Computed values

Calculations on Sc2Ga2Al3N7 in Cm, monoclinic (-1.2% biaxial strain in the (001) plane) with GGA-PBEsol yield a longest distance from Sc to its first shell of neighbours of 2.212 Å and a strain normal to the (001) plane of 0.782 %.